Simulation summary

At the r2SCAN meta-GGA level, C_i in monoclinic HfO2 in P21/c (ground-state configuration along the migration path) (remark: a rival form or path lies close; not checked against measurements) shows a lowest principal value of the force dipole tensor at defect charge q = -2, Fermi level at the top of the valence band (positive when it dilates the crystal) of 7.2 eV, a P2 (principal elastic dipole components ordered P1 ≤ P2 ≤ P3, positive = expansive), q = -2, EF = E_VBM of 12.9 eV and a most positive principal value of the elastic dipole tensor for charge state -2, Fermi level pinned at the VBM (positive for an expansive defect) of 20.9 eV.